Simulation summary

With HISS, we obtain for PdNi5 [#187] (remark: doubtful: the run may have ended in a false, metastable or unconverged electronic or spin state) a density of states N(E) averaged over approximately EF ± 0.2 eV of 0.290 states/eV per atom, a DOS spin polarization near EF of -21.66 % and a maximum local spin moment of 1.177 Bohr magnetons. Calculations on the (11-20) surface of Ta4GaGeC2 [P-6m2] (7.9 Å film) with r²SCAN yield a γ_surf of 2.53 J/m^2. With optB86b-vdW, we obtain for neutral selenium on the tellurium site (Se_Te) (site 2 of 3) in Ta2Pt2Se5Te3 [#156] (36-atom supercell) a density of states N(E) averaged over approximately EF ± 0.4 eV of 0.422 states/eV per atom. Calculations on Ca2Cu2Sn [C2/c] with OFR2 yield a density of states N(E) averaged over approximately EF ± 0.2 eV of 0.335 states/eV per atom. Calculations on a neutral tin-site vacancy (V_Sn) in Sc6Sn2O [#225] (36-atom cell, chemical potentials of the pure elements) with HSE06 (remark: doubtful: it includes the strain energy of another functional's geometry) yield an energy of formation of 3.82 eV. With HSE06, we obtain for lead on the arsenic site (Pb_As) (site 2 of 2) in Cs2As3 [#69] (sublattice concentration 1/18) a ΔE_sub of 0.83 eV. With SG4, we obtain for the (010) surface of SrRhBi [P21/m] (9.0 Å film) a work function φ of 3.74 eV. With AM05+U, we obtain for tin on the bismuth site (Sn_Bi) in NaMnBi [#129] (sublattice concentration 1/8) a calculated max. energy gap near EF of 0.364 eV and a calculated energy gap between occupied and unoccupied states of 0.000 eV. With v2-sregTM, we obtain for a neutral Br-on-Cl antisite in InClBr2 [C2] (32-atom cell) a calculated max. energy gap near EF of 3.054 eV and a calculated energy gap between occupied and unoccupied states of 3.054 eV. Calculations on a neutral O vacancy (1-fold site) in CdVO3 [Pnma] (40-atom cell) with r2SCAN+D3(BJ) yield a total spin magnetic moment of the cell of 8 Bohr magnetons and a maximum local spin moment of 0.809 Bohr magnetons. With r²SCAN, we obtain for a (110) film of LaAgCu (about 8 Å thick (on the ordered crystal's own axes), with Y for the outermost La) a work function φ of 2.68 eV. With MVS, we obtain for the (100) surface of ZrCu2Si2 [I4/mmm] (11.2 Å film) a work function φ of 4.78 eV.